entrance-channel complex of the gas-phase WO(OH)F₃ + H₂O → WO(OH)₂F₂ + HF protolysis, singlet | ωB97X-D3(BJ) | r_H–F (bond formed during the reaction) 2.57 Å | bond order (Mayer) of the H–F bond formed on going from reactants to products 0.00